{"formula": "Al3VO6", "sg": "R3", "case": "double counting: following, bands: pbesol, kelvin: 600", "xc": "PBEsol+DMFT at 600 K", "proportion of states on the magnetic ions at the poorer edge of the DMFT band gap, defined as 0 if the gap is absent or set by a broad band [%]": 87}